Computed values

a-SiO₂ (1.4 free OH nm⁻²), etch step (*O)Si(OH)3 + H2O(g) + H2O(g) → *OH + H2O(g) + Si(OH)4(g) (H2O breaking the last Si-O back bond, with a second H2O as the proton's relay; once the site has reacted with 2 H2O), initial coordination shell of the reacting Si: 4 O at 1.62, 1.63, 1.63 and 1.64 Å, scissile bond 1.64 Å, supercell area 1.45 nm²
functional: RPBE//r²SCAN+rVV10
remark: r2SCAN+rVV10 missed its lab check on barriers; a higher saddle may lie on the way; one patch of a glass that a learned potential made; one site of one small amorphous model; the barrier may be largely the molecule's release from another site; the surface is metastable, as it has a lower form
forward barrier from the adsorbed state: 2.05 eV
E(TS) − E(separated reactants): 0.84 eV
E(TS) − E(adsorbed products): 1.10 eV
overall energy barrier (largest increase from any state to a subsequent one, including desorption): 2.05 eV